Task: estimate the PBEsol on HSE06 geometries result for F on O's site next to Fe on Ga's site in beta-Ga2O3 (C2/m) (charge 0, spin 2, on the O site with 3 Ga at a mean 1.91 Å and the Ga site with 6 O at a mean 2.00 Å, about C1 symmetry, nucleus: O with 3 Ga at 1.84 to 2.03 Å and 1 Fe at 2.13 Å, 2.13 Å from the atom with the most spin) (remark: the sign means little, as η is near 1).
Answer: quadrupolar coupling constant χ of oxygen-17 2.72 MHz

Q: What does r2SCAN on HSE06 geometries give for a defect pair of a Mg-for-Al substitution and a Si-for-Al substitution (Mg(Al)–Si(Al)) in corundum (aluminum(III) oxide) (charge +1, spin 1/2, about C1 symmetry, nucleus: O with 3 Al at 1.85 to 1.92 Å and 1 Mg at 2.09 Å, 2.68 Å from the atom with the most spin)?
A: The quadrupolar coupling constant χ of oxygen-17 is 2.99 MHz and the local spin population from Voronoi analysis is 0.032 electrons.

Q: What does PBEsol on HSE06 geometries give for a defect pair of an Y-for-Hf substitution and Li at an interstitial site (Y(Hf)–Li(i)) in monoclinic hafnium(IV) oxide (charge +1, spin 1/2, about C1 symmetry, nucleus: O with 3 Hf at 2.03 to 2.18 Å, 2.75 Å from the atom with the most spin) (remark: a lower, rearranged state exists; the sign means little, as η is near 1)?
A: The quadrupolar coupling constant χ of oxygen-17 is -1.32 MHz.

Q: What does HSE06 hybrid DFT give for Si on Hf's site next to W on Hf's site in HfZrO4 (Pc) (polar orthorhombic phase, Hf and Zr in alternate (001) planes, charge 0, spin 1, about C1 symmetry, nucleus: O with 1 W at 2.08 Å, 2 Zr at 2.15 to 2.23 Å and 1 Hf at 2.24 Å, 2.08 Å from the atom with the most spin) (remark: the sign means little, as η is near 1)?
A: The quadrupolar coupling constant χ of oxygen-17 is 1.46 MHz and the η_Q is 0.93.

Task: estimate the r2SCAN on HSE06 geometries result for a defect pair of a Sc-for-Mg substitution and a Mg vacancy (Sc(Mg)–V(Mg)) in B1 magnesium monoxide (charge +2, spin 3/2, about C2v symmetry, nucleus: O with 6 Mg at 2.08 to 2.13 Å, 2.95 Å from the atom with the most spin, mean of 4 alike).
Answer: quadrupolar coupling constant χ of oxygen-17 -0.56 MHz and local spin population from Voronoi analysis 0.031 electrons

Task: estimate the r2SCAN on HSE06 geometries result for a Ru-for-Zr substitution (Ru(Zr)) in m-zirconium(IV) oxide (charge 0, spin 1, about C1 symmetry, nucleus: O with 1 Ru at 2.02 Å and 2 Zr at 2.12 to 2.18 Å, 2.02 Å from the atom with the most spin).
Answer: quadrupolar coupling constant χ of oxygen-17 -4.68 MHz and local spin population from Voronoi analysis 0.063 electrons

Task: estimate the r2SCAN on HSE06 geometries result for Os on Si's site in α-quartz SiO2 (P3221) (charge -1, spin 3/2, about C2 symmetry, nucleus: O with 1 Si at 1.60 Å and 1 Os at 1.94 Å, 1.94 Å from the atom with the most spin, mean of 2 alike) (remark: the sign means little, as η is near 1).
Answer: quadrupolar coupling constant χ of oxygen-17 -3.74 MHz

Q: What does r2SCAN on HSE06 geometries give for a defect pair of a P-for-Si substitution and a Si vacancy (P(Si)–V(Si)) in hafnium(IV) silicate (HfSiO4) (I41/amd) (charge 0, spin 1/2, about C1 symmetry, nucleus: O with 1 O at 1.31 Å, part of the defect and with the most spin)?
A: The quadrupolar coupling constant χ of oxygen-17 is 18.8 MHz and the local spin population from Voronoi analysis is 0.654 electrons.

Q: What does r2SCAN on HSE06 geometries give for a defect pair of a N-for-O substitution and a N-for-O substitution (N(O)–N(O)) in C-type yttrium sesquioxide (charge +2, spin 1, about C2 symmetry, nucleus: O with 4 Y at 2.20 to 2.35 Å, 4.61 Å from the atom with the most spin, mean of 2 alike)?
A: The quadrupolar coupling constant χ of oxygen-17 is -0.88 MHz and the local spin population from Voronoi analysis is 0.005 electrons.